Q: What does HSE06+D3 give for CO2 in P42/mnm (started as P42/mnm)?
A: The structural energy difference relative to the Pa3̄ form is 6.77 meV per atom.